Q: What does r2SCAN+rVV10 shifted to the HSE06 gap give for triclinic C14H24LiP [P-1]?
A: The direct absorption onset at α = 1 μm⁻¹ is 5.48 eV, the calculated absorption threshold measured from the band-gap energy is 0.16 eV, the direct absorption onset at α = 10 μm⁻¹ is 5.85 eV, the absorption coefficient at 589 nm from direct transitions is 0.00 per μm and the ideal solar cell efficiency for a 0.5 μm thick absorber with direct absorption only is 0.0 %.

Task: estimate the DFT-r2SCAN result for hexagonal rubidium calcium carbonate fluoride (RbCa(CO3)F) [P-62m].
Answer: mean atoms-in-molecules (AIM) basin volume for Rb 25.2 Å3, mean atoms-in-molecules (AIM) basin volume for Ca 11.5 Å3, mean atoms-in-molecules (AIM) basin volume for C 3.5 Å3, mean atoms-in-molecules (AIM) basin volume for O 16.1 Å3 and mean atoms-in-molecules (AIM) basin volume for F 17.5 Å3

Task: estimate the DFT-HSE06 result for orthorhombic TcO2F [Imma].
Answer: calculated band-gap energy 0.00 eV

Q: What does r2SCAN+U give for trigonal CsV2WO8 [P-3m1]?
A: The cesium electric field gradient (Vzz) is 1.05 ×10²¹ V/m², the EFG asymmetry parameter η at the Cs site is 0.00, the Cs quadrupolar coupling constant CQ (absolute value) is 0.087 MHz, the max. NQR freq. (Cs) is 0.019 MHz, the vanadium electric field gradient (Vzz) is -1.85 ×10²¹ V/m² and the EFG asymmetry parameter η at the V site is 0.00.

Q: What does DFT-r2SCAN give for orthorhombic Ba3In9Bi2 [Immm]?
A: The optical absorption per unit volume of a small spherical particle in water between 400 and 700 nm is 14 μm²/μm³ and the optical absorption per unit volume of a small spherical particle in water between 700 and 1350 nm is 4.8 μm²/μm³.

Task: estimate the DFT-r2SCAN result for orthorhombic ScFeOs [Imma].
Answer: formation energy per atom -0.37 eV/atom

Q: What does DFT-r2SCAN give for orthorhombic ScHf5Zn6 [Immm]?
A: The real part of the relative permittivity at 633 nm is 4.0 and the imaginary relative permittivity (2nk) at 633 nm is 25.

Q: What does DFT-HSE06 give for orthorhombic Bi3NF6 [Pbcm]?
A: The calculated band-gap energy is 3.97 eV.